DFT results

compound & symmetry & case & theory & linear thermal expansivity at room temperature by molecular dynamics using a universal machine-learned force field [ppm/°C] \\
\hline
Ag1 Ba2 Pt1 & P2$_1$/m, #11 & temperature: 1600 & PET-MAD, by classical dynamics at 300 K & 19.6 \\
Ba5Pd4As4 & Immm & temperature: 1200 & PET-MAD, by classical dynamics at 300 K & 15.6 \\
Ge3 Nb2 Ti3 & P6$_3$/mcm, #193 & temperature: 1600 & PET-MAD, by classical dynamics at 300 K & 8.8 \\